Relaxed structures from a DFT study of these cases:
- N on Si's site with added H near the interface of HfO2 on Si(001)
- N on Si's site near the interface of HfO2 on Si(001)

They can include metastable forms and reference structures, such as a clean host or a free molecule. Learned potentials proposed many of the starting structures, and made any amorphous part.

A periodic cell (H5Hf39NO90Si103), relaxed in r2SCAN:
238
Lattice="10.8885 0 0 0 10.8885 0 -0.3885 -0.5417 31.6355" pbc="T T T"
O 1.311 9.309 0.164
O 1.178 4.105 0.282
Si 7.631 8.352 0.401
Si 0.158 10.457 0.4
Si 5.348 10.679 0.426
Si 2.404 3.045 0.549
Si 7.432 3.148 0.749
Si 5.818 4.945 0.74
Si 10.864 5.158 0.655
Si 2.378 8.186 0.698
Si 1.231 1.285 1.69
Si 9.316 9.457 1.7
Si 6.519 1.303 1.846
Si 9.291 4.001 1.931
Si 3.96 4.078 1.946
Si 6.681 6.767 1.913
Si 3.914 9.473 1.884
Si 1.125 6.715 1.98
Si 7.994 -0.05 3.122
Si 2.539 -0.016 3.191
Si 10.71 2.575 3.154
Si 5.262 8.096 3.242
Si 10.611 8.122 3.212
Si 5.202 2.619 3.294
Si 2.566 5.413 3.291
Si 8.035 5.438 3.31
Si 1.14 9.493 4.534
Si 6.645 9.486 4.544
Si 9.332 1.278 4.551
Si 1.166 3.989 4.55
Si 6.606 4.028 4.587
Si 3.888 6.779 4.641
Si 3.865 1.277 4.651
Si 9.362 6.775 4.672
Si 10.676 -0.064 5.932
Si 7.979 2.656 5.927
Si 2.493 8.14 5.946
Si 5.273 -0.086 5.958
Si 2.51 2.666 5.961
Si 5.241 5.38 5.964
Si 10.729 5.37 5.959
Si 7.96 8.137 5.963
Si 1.144 1.307 7.29
Si 6.621 1.3 7.322
Si 3.869 4.027 7.336
Si 9.33 4.021 7.299
Si 1.175 6.751 7.338
Si 6.6 6.758 7.301
Si 3.884 9.454 7.32
Si 9.329 9.477 7.326
Si 2.514 -0.043 8.637
Si 7.962 5.4 8.644
Si 7.985 -0.055 8.702
Si 5.238 2.658 8.683
Si 10.704 2.677 8.657
Si 2.521 5.389 8.721
Si 5.215 8.053 8.689
Si 10.675 8.109 8.689
Si 3.827 1.313 10.035
Si 9.397 1.316 10.034
Si 6.602 4.054 10.016
Si 9.308 6.732 10.043
Si 6.576 9.441 10.006
Si 1.182 9.486 10.012
Si 1.129 4.035 10.075
Si 3.898 6.685 10.127
Si 5.178 -0.097 11.329
Si 8.043 2.741 11.303
Si -0.118 -0.03 11.421
Si 2.473 2.665 11.447
Si 2.513 8.127 11.383
Si 7.898 8.056 11.381
Si 5.228 5.258 11.523
Si 10.661 5.407 11.452
Si 6.632 1.327 12.455
Si 9.323 9.459 12.605
Si 9.289 4.055 12.838
Si 6.554 6.697 12.818
Si 1.161 6.808 12.763
Si 3.849 9.462 12.779
Si 1.203 1.333 12.917
Si 3.77 3.929 12.946
H 5.882 2.184 13.416
Si 7.939 0.009 13.772
Si 10.652 8.192 14.031
Si 5.153 8.053 14.139
Si 10.675 2.744 14.239
Si 7.849 5.339 14.244
Si 2.52 5.479 14.159
Si 2.75 0.062 14.259
Si 4.286 2.739 15.005
N 4.048 0.951 15.15
Si 6.526 9.661 15.107
Si 9.069 1.349 15.3
Si 9.286 6.841 15.461
Si 1.135 9.553 15.453
Si 1.102 4.25 15.572
Si 6.321 4.037 15.651
Si 3.831 6.788 15.713
Si 5.094 0.14 16.341
Si 7.952 8.48 16.441
Si 10.248 -0.205 16.525
Si 7.383 2.278 16.711
Si 1.882 7.718 16.706
Si 0.178 6.019 16.765
Si 2.861 3.328 16.869
O 6.102 1.257 17.037
Si 5.09 5.326 17.248
O 9.108 9.555 17.179
O 6.776 7.88 17.356
O 4.25 10.286 17.506
O 3.88 4.278 17.845
O 10.542 0.492 17.986
O 2.354 2.279 18.026
H 8.028 2.637 17.995
H 2.066 8.092 18.127
O -0.052 5.523 18.286
O 5.815 5.821 18.634
Hf 6.045 7.983 19.212
Hf 1.036 1.456 19.345
Hf 9.285 10.222 19.294
O 7.866 8.87 19.454
Hf 3.668 10.075 19.468
O 1.645 10.355 19.454
O 3.944 7.939 19.555
O 10.588 2.865 19.728
O 8.085 0.851 19.855
O 4.296 1.133 19.931
O 8.568 6.147 19.887
O 6.005 3.04 20.012
Hf 10.12 4.866 19.997
Hf 3.974 3.231 20.186
O 5.602 9.847 20.152
O 10.212 8.743 20.29
O 2.516 4.621 20.497
Hf 6.873 4.963 20.498
O 10.522 0.403 20.739
Hf 6.226 0.933 20.705
O 8.522 3.755 20.665
O 6.578 7.157 20.927
O 2.104 2.059 20.976
O 4.854 5.093 21.087
Hf 3.346 6.659 21.128
Hf 8.489 7.874 21.232
Hf 9.233 1.986 21.359
Hf 0.918 9.607 21.41
O 2.966 10.107 21.493
O 0.378 5.288 21.555
O 1.553 7.657 21.584
O 7.605 9.822 21.913
O 7.329 1.904 22.172
O 4.111 2.865 22.225
Hf 1.692 3.819 22.265
O 4.403 7.77 22.306
O 9.175 6.312 22.445
O 5.274 0.357 22.546
O -0.196 2.824 22.527
O 6.939 4.89 22.54
Hf 3.242 0.829 22.662
O 10.177 8.721 22.82
O 3.08 5.467 22.935
Hf 5.758 9.067 22.859
Hf 0.201 6.768 23.011
O 1.12 -0.259 23.223
Hf 5.034 4.517 23.231
O 9.269 0.762 23.372
O 7.491 7.956 23.37
O 2.083 2.234 23.618
Hf 8.662 9.759 23.733
Hf 7.874 5.984 24.043
Hf 0.262 1.479 24.053
Hf 6.816 1.492 24.091
O 0.909 5.039 24.065
O 1.67 7.725 24.346
O 3.375 -0.305 24.427
O 5.998 3.234 24.443
O 5.757 5.988 24.52
O 6.692 10.373 24.458
O 5.044 8.555 24.773
O 9.981 6.648 24.856
Hf 2.659 5.996 24.957
O 3.687 4.233 25.078
O 8.599 4.396 25.223
Hf 1.706 9.577 25.244
O 0.307 2.851 25.521
O 5.138 1.316 25.58
O 8.031 1.51 25.747
O 8.878 9.587 25.714
O 0.774 0.397 25.764
Hf 10.569 4.791 25.772
O 7.701 6.967 25.91
Hf 4.823 10.26 25.898
Hf 5.733 7.217 26.139
Hf 4.434 2.994 26.385
O 3.706 6.829 26.501
O 1.461 5.652 26.56
Hf 9.46 7.748 26.586
O 0.385 8.717 26.718
O 3.088 9.495 26.767
Hf 7.847 3.271 26.852
O 5.986 4.178 26.911
O 6.261 9.165 27.065
Hf 8.052 -0.166 27.323
Hf 0.53 1.813 27.341
O 2.566 2.675 27.334
O 9.829 3.364 27.352
O 9.953 5.974 27.528
O 9.865 0.483 27.845
O 4.55 0.292 27.941
O 7.136 1.667 28.01
Hf 2.395 6.651 28.14
O 6.154 6.702 28.151
O 8.949 8.889 28.224
O 1.478 0.211 28.539
O 3.731 5.256 28.673
Hf -0.028 9.713 28.69
O 4.784 2.92 28.786
O 7.875 4.287 28.752
Hf 3.158 9.921 28.805
Hf 5.906 4.853 28.908
Hf 10.15 4.6 29.027
O 1.673 8.452 28.996
O 0.585 2.951 29.081
O 6.978 -0.476 29.205
Hf 2.561 3.591 29.157
O 1.261 5.342 29.2
O 4.383 8.396 29.226
Hf 6.371 8.455 29.203
Hf 5.684 1.138 29.284
O 7.495 7.329 30.511
O 10.238 10.241 30.515
O 4.435 -0.073 30.631
O 2.795 2.412 30.759
O 5.371 4.837 30.817
H 7.249 2.273 30.899
O 9.792 5.097 30.911
H 2.645 6.964 31.18
O 6.075 8.982 31.58

A periodic cell (H5Hf39NO90Si103, charge +2), relaxed in r2SCAN:
238
Lattice="10.8885 0 0 0 10.8885 0 -0.3885 -0.5417 31.6355" pbc="T T T"
O 1.295 9.325 0.162
O 1.183 4.139 0.277
Si 7.613 8.367 0.381
Si 0.141 10.47 0.408
Si 5.332 10.693 0.424
Si 2.399 3.067 0.544
Si 7.416 3.163 0.741
Si 5.806 4.962 0.725
Si 10.86 5.18 0.658
Si 2.362 8.202 0.697
Si 1.22 1.303 1.679
Si 9.299 9.466 1.697
Si 6.5 1.324 1.85
Si 9.282 4.014 1.918
Si 3.957 4.094 1.946
Si 6.671 6.782 1.897
Si 3.9 9.487 1.881
Si 1.117 6.732 1.992
Si 7.981 -0.034 3.116
Si 10.703 2.589 3.143
Si 2.526 0.002 3.183
Si 5.255 8.109 3.231
Si 10.598 8.139 3.216
Si 5.19 2.643 3.31
Si 2.564 5.425 3.291
Si 8.027 5.456 3.296
Si 9.328 1.293 4.543
Si 1.161 3.995 4.541
Si 1.131 9.511 4.535
Si 6.633 9.5 4.536
Si 6.611 4.056 4.596
Si 3.89 6.792 4.636
Si 3.837 1.292 4.652
Si 9.35 6.786 4.67
Si 5.257 -0.07 5.941
Si 10.665 -0.046 5.935
Si 7.989 2.675 5.926
Si 10.73 5.377 5.941
Si 2.494 8.151 5.934
Si 2.481 2.674 5.977
Si 5.245 5.41 5.976
Si 7.95 8.154 5.959
Si 1.108 1.314 7.329
Si 6.609 1.316 7.29
Si 3.87 4.036 7.318
Si 9.356 4.034 7.304
Si 1.175 6.754 7.315
Si 6.602 6.799 7.329
Si 3.878 9.466 7.311
Si 9.317 9.492 7.323
Si 2.505 -0.051 8.634
Si 7.991 5.419 8.627
Si 7.949 -0.036 8.682
Si 5.243 2.667 8.659
Si 10.674 2.684 8.729
Si 2.529 5.396 8.694
Si 5.22 8.118 8.721
Si 10.678 8.111 8.66
Si 3.85 1.298 10.002
Si 6.624 4.069 9.969
Si 9.332 6.75 10.034
Si 1.165 9.471 10.002
Si 9.271 1.325 10.074
Si 1.194 4.035 10.09
Si 3.89 6.711 10.093
Si 6.576 9.523 10.073
Si 10.701 -0.035 11.347
Si 5.167 0.005 11.442
Si 7.902 2.752 11.41
Si 5.287 5.312 11.435
Si 10.701 5.4 11.416
Si 2.518 8.116 11.38
Si 7.915 8.086 11.368
Si 2.577 2.637 11.451
Si 9.29 9.497 12.611
Si 1.153 1.302 12.77
Si 6.358 1.579 12.784
Si 9.322 4.051 12.775
Si 1.237 6.719 12.752
Si 6.582 6.723 12.792
Si 3.843 9.456 12.784
Si 4.077 3.837 12.878
Si 7.864 0.101 13.809
N 5.212 2.683 14.034
Si 10.656 8.124 13.992
Si 2.564 0.013 14.143
Si -0.161 2.717 14.13
Si 2.694 5.311 14.128
Si 5.177 8.056 14.146
Si 7.89 5.306 14.157
Si 6.649 9.564 15.146
Si 9.229 1.3 15.262
Si 4.12 1.524 15.286
Si 6.29 3.811 15.298
Si 9.382 6.697 15.434
Si 1.138 9.445 15.439
Si 1.246 4.072 15.502
Si 3.884 6.703 15.663
Si 8.077 8.32 16.434
Si 10.309 10.59 16.537
Si 5.522 0.041 16.647
Si 7.563 2.286 16.564
Si 0.294 5.85 16.712
Si 1.938 7.609 16.665
Si 2.869 2.936 16.788
Si 5.041 5.106 17.064
O 9.193 9.435 17.182
O 6.654 1.087 17.29
O 6.91 7.689 17.337
O 3.904 3.979 17.608
H 8.102 3.097 17.707
O 4.806 10.06 17.841
O 10.534 0.42 18.003
O 2.303 2.046 18.03
H 2.108 8.002 18.081
O 0.001 5.385 18.231
O 5.797 5.591 18.426
H 7.945 1.69 19.058
Hf 5.957 8.002 19.062
Hf 9.286 10.136 19.279
Hf 1 1.383 19.411
O 7.715 8.998 19.391
O 3.904 7.879 19.529
O 1.629 10.273 19.535
Hf 3.646 10.007 19.646
O 8.069 0.992 19.722
O 10.583 2.813 19.766
O 8.607 6.12 19.846
O 4.32 1.051 19.994
O 6.014 2.952 20.033
Hf 10.146 4.832 19.974
Hf 3.985 3.172 20.243
O 10.142 8.677 20.26
Hf 6.856 4.905 20.413
O 2.505 4.557 20.463
O 5.485 9.691 20.532
O 8.527 3.729 20.642
O 6.535 7.072 20.678
O 10.426 0.353 20.751
Hf 6.205 0.824 20.842
O 2.082 1.986 21.015
O 4.843 5.038 21.018
Hf 3.334 6.602 21.113
Hf 8.399 7.806 21.148
Hf 9.274 2.007 21.459
O 0.376 5.28 21.54
Hf 0.879 9.571 21.478
O 1.545 7.644 21.565
O 2.957 10.051 21.601
O 7.636 10.005 21.803
O 7.345 1.893 22.183
O 4.051 2.885 22.249
Hf 1.697 3.826 22.291
O 4.454 7.651 22.285
O 9.163 6.354 22.409
O 6.929 4.951 22.467
O 5.227 0.438 22.628
O -0.209 2.857 22.575
Hf 3.177 0.848 22.731
O 10.197 8.749 22.811
Hf 5.683 9.103 22.775
O 3.059 5.446 22.914
Hf 0.189 6.771 23.003
O 1.106 -0.209 23.226
Hf 5.05 4.552 23.221
O 7.429 7.998 23.151
O 9.28 0.786 23.394
O 2.052 2.27 23.663
Hf 8.632 9.78 23.682
Hf 7.869 6.011 24.015
Hf 0.242 1.494 24.128
Hf 6.822 1.51 24.128
O 0.894 5.051 24.057
O 1.662 7.746 24.327
O 6.012 3.265 24.375
O 6.711 10.37 24.393
O 3.323 -0.237 24.482
O 5.767 6.017 24.495
O 4.992 8.614 24.73
O 9.965 6.67 24.826
Hf 2.644 6.007 24.958
O 3.7 4.261 25.089
O 8.569 4.443 25.215
Hf 1.681 9.578 25.287
O 5.17 1.353 25.602
O 0.296 2.886 25.558
O 8.904 9.647 25.665
O 0.765 0.416 25.798
O 8.039 1.542 25.758
Hf 10.548 4.828 25.781
O 7.682 7.105 25.786
Hf 4.789 10.296 25.909
Hf 5.71 7.278 26.098
Hf 4.409 3.014 26.424
O 3.694 6.865 26.473
O 1.443 5.697 26.551
Hf 9.445 7.8 26.558
O 0.379 8.726 26.722
O 3.07 9.513 26.788
Hf 7.835 3.31 26.879
O 5.974 4.201 26.896
O 6.239 9.21 27.029
Hf 8.045 -0.127 27.31
Hf 0.516 1.85 27.386
O 2.544 2.714 27.356
O 9.815 3.417 27.364
O 9.911 6.022 27.504
O 4.516 0.333 27.945
O 9.847 0.52 27.862
O 7.125 1.701 28.012
Hf 2.397 6.709 28.135
O 6.166 6.742 28.092
O 8.925 8.927 28.192
O 1.456 0.243 28.559
O 3.722 5.301 28.657
Hf -0.049 9.743 28.711
O 4.773 2.959 28.766
O 7.853 4.332 28.752
Hf 3.143 9.958 28.842
Hf 5.888 4.903 28.896
Hf 10.14 4.664 29.032
O 1.653 8.495 29.007
O 0.568 3.007 29.1
O 6.949 -0.45 29.18
Hf 2.546 3.646 29.172
O 1.246 5.403 29.181
O 4.356 8.399 29.184
Hf 6.349 8.48 29.183
Hf 5.67 1.171 29.286
O 7.462 7.345 30.485
O 10.208 10.251 30.521
O 4.412 -0.067 30.62
O 2.794 2.444 30.752
O 5.348 4.858 30.8
H 7.224 2.272 30.891
O 9.79 5.137 30.917
H 2.627 6.979 31.178
O 6.059 9.004 31.563

A periodic cell (H5Hf39NO90Si103, charge +2), relaxed in r2SCAN:
238
Lattice="10.8885 0 0 0 10.8885 0 -0.3885 -0.5417 31.6355" pbc="T T T"
O 1.315 9.355 0.162
O 1.193 4.163 0.273
Si 7.633 8.388 0.401
Si 0.15 10.489 0.414
Si 5.348 10.71 0.427
Si 2.399 3.081 0.557
Si 10.86 5.195 0.649
Si 7.428 3.181 0.748
Si 5.817 4.978 0.731
Si 2.374 8.223 0.699
Si 1.222 1.325 1.69
Si 9.314 9.492 1.712
Si 6.51 1.345 1.857
Si 9.292 4.036 1.926
Si 3.964 4.116 1.947
Si 6.679 6.804 1.904
Si 3.912 9.509 1.884
Si 1.119 6.756 1.982
Si 7.994 -0.005 3.125
Si 2.539 0.028 3.186
Si 10.712 2.617 3.153
Si 5.268 8.137 3.236
Si 10.613 8.164 3.223
Si 5.202 2.67 3.313
Si 2.571 5.454 3.286
Si 8.039 5.482 3.302
Si 1.173 4.028 4.545
Si 1.145 9.54 4.54
Si 6.645 9.53 4.542
Si 9.338 1.324 4.553
Si 6.622 4.086 4.599
Si 3.897 6.822 4.635
Si 3.848 1.323 4.657
Si 9.361 6.817 4.675
Si 5.271 -0.035 5.946
Si 10.68 -0.013 5.938
Si 8.001 2.71 5.932
Si 10.744 5.412 5.946
Si 2.509 8.184 5.938
Si 2.495 2.709 5.981
Si 5.256 5.446 5.976
Si 7.965 8.189 5.963
Si 1.121 1.351 7.332
Si 6.621 1.354 7.296
Si 3.884 4.075 7.32
Si 9.369 4.071 7.308
Si 1.188 6.792 7.319
Si 6.613 6.836 7.33
Si 3.891 9.503 7.315
Si 9.33 9.53 7.327
Si 2.522 -0.01 8.638
Si 8.004 5.46 8.629
Si 7.965 0.006 8.685
Si 5.258 2.712 8.662
Si 10.69 2.725 8.732
Si 2.546 5.438 8.698
Si 5.236 8.159 8.724
Si 10.694 8.154 8.662
Si 3.864 1.346 10.003
Si 6.638 4.116 9.974
Si 9.346 6.794 10.032
Si 1.18 9.514 10.006
Si 9.286 1.37 10.079
Si 1.211 4.078 10.092
Si 3.907 6.754 10.097
Si 6.59 9.569 10.075
Si 10.72 0.014 11.352
Si 5.187 0.062 11.441
Si 7.918 2.803 11.415
Si 5.304 5.359 11.445
Si 10.718 5.447 11.412
Si 7.932 8.133 11.366
Si 2.538 8.163 11.383
Si 2.597 2.685 11.456
Si 9.304 9.547 12.609
Si 1.255 6.762 12.747
Si 1.17 1.355 12.775
Si 6.373 1.637 12.794
Si 9.338 4.108 12.776
Si 6.601 6.778 12.793
Si 3.859 9.52 12.778
Si 4.098 3.881 12.891
Si 7.882 0.158 13.806
Si 10.678 8.174 13.98
Si 2.587 0.073 14.149
N 5.233 2.735 14.054
Si -0.147 2.774 14.131
Si 2.707 5.352 14.131
Si 5.197 8.13 14.132
Si 7.911 5.363 14.161
Si 6.67 9.629 15.147
Si 9.245 1.355 15.258
Si 4.141 1.571 15.317
Si 6.325 3.873 15.323
Si 9.411 6.756 15.427
Si 1.157 9.497 15.424
Si 1.262 4.11 15.517
Si 3.896 6.782 15.626
Si 8.114 8.39 16.416
Si 10.341 -0.238 16.521
Si 7.604 2.342 16.589
Si 1.958 7.668 16.65
Si 5.56 0.084 16.686
Si 0.319 5.907 16.706
Si 2.906 3.008 16.815
Si 5.047 5.233 17.05
O 9.204 9.52 17.165
O 6.66 1.17 17.325
O 6.969 7.765 17.338
O 3.905 4.116 17.567
H 8.155 3.188 17.691
O 4.892 10.052 17.885
O 10.589 0.484 17.981
O 2.42 2.128 18.108
H 2.14 8.061 18.064
O 0.03 5.454 18.232
O 5.744 5.806 18.421
H 6.481 2.633 19.04
Hf 5.956 7.992 19.043
Hf 9.252 10.257 19.247
Hf 1.023 1.415 19.405
O 7.68 9.08 19.423
O 3.88 7.871 19.539
O 1.678 10.307 19.508
O 6.003 3.263 19.594
Hf 3.674 10.016 19.663
O 8.092 0.93 19.835
O 10.621 2.87 19.764
O 8.625 6.207 19.82
Hf 10.145 4.877 19.948
O 4.56 1.025 19.999
O 10.122 8.764 20.241
Hf 3.991 3.124 20.277
Hf 6.893 5.056 20.426
O 2.51 4.486 20.463
O 8.5 3.792 20.591
O 5.425 9.534 20.63
O 10.492 0.404 20.733
O 6.555 7.124 20.724
Hf 6.382 0.473 20.882
O 2.183 1.955 20.992
O 4.859 4.983 21.006
Hf 3.304 6.562 21.097
Hf 8.446 7.878 21.165
Hf 9.194 2.022 21.347
Hf 0.863 9.585 21.446
O 0.384 5.294 21.513
O 1.535 7.646 21.555
O 2.951 10.068 21.598
O 7.573 9.902 21.887
O 7.261 1.879 22.111
O 4.188 2.797 22.249
Hf 1.639 3.794 22.271
O 4.411 7.544 22.325
O 9.154 6.344 22.387
O -0.238 2.818 22.532
O 6.929 4.964 22.462
O 5.26 0.304 22.693
Hf 3.23 0.81 22.76
O 10.142 8.729 22.773
Hf 5.653 8.972 22.847
O 3.047 5.364 22.898
Hf 0.175 6.767 22.999
O 1.074 -0.261 23.225
Hf 5.068 4.51 23.231
O 7.438 7.961 23.236
O 9.204 0.757 23.365
O 2.042 2.238 23.615
Hf 8.614 9.746 23.759
O 0.872 5.023 24.03
Hf 7.871 5.997 24.023
Hf 0.211 1.453 24.069
Hf 6.798 1.47 24.084
O 1.652 7.708 24.327
O 6.114 3.265 24.37
O 3.301 -0.279 24.501
O 5.762 5.993 24.507
O 6.714 10.328 24.5
O 9.951 6.651 24.821
O 4.957 8.566 24.765
Hf 2.641 5.957 24.937
O 3.714 4.209 25.081
O 8.572 4.418 25.197
Hf 1.67 9.54 25.302
O 5.117 1.355 25.544
O 0.282 2.837 25.517
O 8.019 1.502 25.74
O 8.944 9.606 25.703
O 0.725 0.373 25.769
Hf 10.539 4.776 25.76
O 7.675 7.053 25.83
Hf 4.804 10.282 25.911
Hf 5.699 7.23 26.134
Hf 4.371 2.972 26.454
O 1.433 5.636 26.523
O 3.674 6.809 26.471
Hf 9.443 7.744 26.59
O 0.389 8.661 26.747
Hf 7.801 3.277 26.824
O 3.079 9.472 26.793
O 5.939 4.176 26.892
O 6.235 9.173 27.043
Hf 8.032 -0.148 27.305
O 9.786 3.36 27.329
Hf 0.488 1.806 27.357
O 2.507 2.684 27.357
O 9.909 5.961 27.495
O 4.512 0.325 27.922
O 9.834 0.478 27.864
O 7.1 1.68 27.985
Hf 2.345 6.658 28.114
O 6.145 6.714 28.123
O 8.917 8.883 28.212
O 1.446 0.206 28.538
O 7.838 4.297 28.726
O 3.683 5.272 28.667
Hf -0.055 9.712 28.724
O 4.747 2.935 28.769
Hf 3.144 9.922 28.827
Hf 5.867 4.866 28.893
Hf 10.086 4.598 29.019
O 1.663 8.458 29.013
O 0.525 2.957 29.089
O 6.955 -0.456 29.175
Hf 2.495 3.617 29.177
O 1.202 5.357 29.163
O 4.396 8.425 29.228
Hf 6.38 8.467 29.199
Hf 5.66 1.154 29.279
O 7.496 7.357 30.511
O 10.208 10.254 30.526
O 4.428 -0.047 30.626
O 2.777 2.432 30.758
O 5.362 4.857 30.802
H 7.231 2.291 30.897
O 9.775 5.115 30.903
H 2.639 6.996 31.183
O 6.084 9.024 31.575

A periodic cell (H5Hf39NO90Si103, charge +1, net moment 1 μB), relaxed in r2SCAN:
238
Lattice="10.8885 0 0 0 10.8885 0 -0.3885 -0.5417 31.6355" pbc="T T T"
O 1.323 9.352 0.157
O 1.198 4.162 0.266
Si 7.635 8.385 0.394
Si 0.155 10.484 0.411
Si 5.353 10.709 0.426
Si 2.401 3.078 0.556
Si 10.864 5.192 0.649
Si 7.433 3.178 0.746
Si 5.821 4.976 0.728
Si 2.381 8.222 0.7
Si 1.227 1.321 1.69
Si 9.319 9.486 1.709
Si 6.518 1.34 1.855
Si 9.298 4.032 1.927
Si 3.969 4.112 1.944
Si 6.685 6.8 1.902
Si 3.919 9.507 1.885
Si 1.125 6.752 1.982
Si 8.002 -0.011 3.127
Si 2.545 0.024 3.19
Si 10.718 2.613 3.158
Si 5.275 8.133 3.239
Si 10.619 8.16 3.223
Si 5.209 2.665 3.31
Si 2.576 5.45 3.288
Si 8.045 5.479 3.304
Si 1.152 9.535 4.543
Si 6.654 9.524 4.548
Si 9.346 1.317 4.559
Si 1.181 4.023 4.551
Si 6.628 4.078 4.6
Si 3.904 6.817 4.639
Si 3.859 1.321 4.657
Si 9.37 6.811 4.677
Si 10.691 -0.019 5.947
Si 8.009 2.705 5.938
Si 2.517 8.181 5.945
Si 5.28 -0.038 5.95
Si 2.506 2.704 5.986
Si 5.264 5.436 5.979
Si 10.75 5.407 5.954
Si 7.974 8.18 5.971
Si 1.137 1.346 7.339
Si 6.631 1.348 7.308
Si 3.893 4.069 7.333
Si 9.376 4.063 7.317
Si 1.198 6.786 7.328
Si 6.622 6.82 7.334
Si 3.903 9.501 7.32
Si 9.34 9.523 7.336
Si 8.009 5.446 8.645
Si 2.538 -0.011 8.652
Si 7.978 -0.001 8.697
Si 5.268 2.706 8.68
Si 10.704 2.718 8.737
Si 2.554 5.433 8.712
Si 5.247 8.149 8.722
Si 10.704 8.148 8.675
Si 3.88 1.34 10.03
Si 6.648 4.103 10.003
Si 9.354 6.782 10.041
Si 1.196 9.511 10.015
Si 9.303 1.369 10.087
Si 1.221 4.066 10.106
Si 3.922 6.752 10.105
Si 6.596 9.553 10.076
Si 10.737 0.008 11.362
Si 7.924 2.767 11.437
Si 10.724 5.439 11.427
Si 7.946 8.126 11.373
Si 2.548 8.158 11.396
Si 5.222 0.051 11.452
Si 2.618 2.699 11.482
Si 5.298 5.353 11.463
Si 9.324 9.535 12.62
Si 1.188 1.354 12.787
Si 6.386 1.609 12.831
Si 9.34 4.095 12.79
Si 1.259 6.76 12.764
Si 6.613 6.769 12.8
Si 3.872 9.522 12.786
Si 4.105 3.894 12.938
Si 7.897 0.138 13.792
Si 10.689 8.169 13.97
Si -0.134 2.767 14.148
N 5.224 2.755 14.097
Si 2.712 5.356 14.138
Si 5.209 8.125 14.139
Si 2.603 0.075 14.172
Si 7.912 5.352 14.182
Si 6.682 9.63 15.149
Si 9.236 1.349 15.254
Si 6.314 3.887 15.345
Si 4.15 1.552 15.355
Si 9.428 6.75 15.413
Si 1.161 9.493 15.414
Si 1.291 4.099 15.535
Si 3.908 6.772 15.634
Si 8.133 8.385 16.403
Si 10.346 -0.235 16.507
Si 7.592 2.341 16.589
Si 1.965 7.668 16.643
Si 5.566 0.074 16.697
Si 0.332 5.904 16.698
Si 2.949 3.003 16.843
Si 5.082 5.228 17.053
O 9.216 9.52 17.167
O 6.663 1.163 17.348
O 7.009 7.753 17.349
O 3.944 4.116 17.613
H 8.178 3.144 17.708
O 4.942 10.011 17.918
O 10.6 0.49 17.973
H 2.133 8.071 18.057
O 2.466 2.19 18.2
O 0.027 5.467 18.231
O 5.764 5.819 18.437
H 6.451 2.647 19.003
Hf 5.955 8.014 19.012
Hf 9.251 10.264 19.232
Hf 1.013 1.419 19.4
O 7.667 9.106 19.428
O 3.875 7.875 19.542
O 1.674 10.314 19.51
O 5.991 3.252 19.599
Hf 3.668 10.012 19.663
O 8.095 0.935 19.833
O 10.611 2.876 19.765
O 8.622 6.224 19.82
Hf 10.138 4.888 19.935
O 4.54 1.023 19.999
Hf 3.953 3.132 20.209
O 10.112 8.773 20.236
Hf 6.872 5.074 20.391
O 2.483 4.496 20.452
O 8.485 3.807 20.572
O 10.487 0.41 20.734
O 6.545 7.145 20.712
O 5.408 9.545 20.652
Hf 6.374 0.487 20.866
O 2.159 1.955 21.001
O 4.837 4.993 20.976
Hf 3.298 6.567 21.082
Hf 8.432 7.884 21.154
Hf 9.184 2.04 21.328
Hf 0.85 9.591 21.443
O 0.367 5.293 21.514
O 1.521 7.651 21.549
O 2.938 10.076 21.603
O 7.555 9.916 21.893
O 7.258 1.891 22.097
O 4.159 2.818 22.21
Hf 1.635 3.793 22.259
O 4.401 7.543 22.323
O 6.907 4.983 22.438
O 9.14 6.35 22.387
O -0.247 2.819 22.531
O 5.259 0.334 22.69
Hf 3.234 0.836 22.735
O 10.125 8.73 22.767
Hf 5.641 8.979 22.829
O 3.035 5.367 22.888
Hf 0.163 6.768 22.99
O 1.048 -0.274 23.239
Hf 5.053 4.512 23.198
O 7.421 7.964 23.231
O 9.183 0.765 23.374
O 2.035 2.238 23.615
Hf 8.601 9.748 23.751
O 0.863 5.026 24.027
Hf 7.852 5.998 24.01
Hf 0.2 1.455 24.061
Hf 6.797 1.474 24.066
O 6.099 3.265 24.333
O 1.644 7.71 24.32
O 3.296 -0.265 24.486
O 5.747 5.989 24.5
O 6.696 10.334 24.499
O 9.943 6.653 24.817
O 4.943 8.569 24.757
Hf 2.633 5.958 24.925
O 3.701 4.208 25.073
O 8.559 4.42 25.191
Hf 1.665 9.552 25.279
O 5.114 1.366 25.544
O 0.267 2.84 25.511
O 8.004 1.506 25.742
O 8.926 9.61 25.698
O 0.722 0.382 25.769
Hf 10.527 4.781 25.752
O 7.664 7.055 25.821
Hf 4.8 10.29 25.893
Hf 5.687 7.234 26.12
Hf 4.357 2.976 26.448
O 1.424 5.637 26.515
O 3.665 6.808 26.465
Hf 9.433 7.749 26.578
O 0.377 8.671 26.73
Hf 7.793 3.277 26.822
O 3.073 9.479 26.778
O 5.932 4.171 26.883
O 6.226 9.176 27.037
Hf 8.02 -0.145 27.3
O 9.778 3.365 27.326
Hf 0.478 1.81 27.35
O 2.495 2.687 27.355
O 9.9 5.967 27.49
O 4.506 0.329 27.916
O 9.825 0.48 27.859
O 7.1 1.685 27.993
Hf 2.336 6.655 28.104
O 6.132 6.714 28.114
O 8.909 8.884 28.205
O 1.439 0.208 28.532
O 7.83 4.304 28.722
O 3.673 5.27 28.664
Hf -0.062 9.713 28.712
O 4.738 2.936 28.765
Hf 3.137 9.922 28.808
Hf 5.857 4.867 28.886
Hf 10.077 4.603 29.015
O 1.655 8.456 28.996
O 0.514 2.958 29.088
O 6.947 -0.457 29.169
Hf 2.484 3.616 29.177
O 1.193 5.358 29.158
O 4.388 8.429 29.224
Hf 6.373 8.466 29.192
Hf 5.651 1.155 29.277
O 7.493 7.356 30.501
O 10.212 10.246 30.52
O 4.432 -0.044 30.626
O 2.773 2.428 30.752
O 5.365 4.856 30.797
H 7.232 2.289 30.893
O 9.776 5.111 30.902
H 2.644 6.997 31.18
O 6.084 9.021 31.567
